First-principles data

| Crystal | Symmetry | Case | Theory | Energy relative to the unstrained structure [meV/atom] | Applied uniaxial stress (σ > 0 for tension) [GPa] |
|---|---|---|---|---|---|
| gray arsenic | No. 166 | uniaxial strain ε = -2% along [1-100] | rVV10 | 2.250 | -1.488 |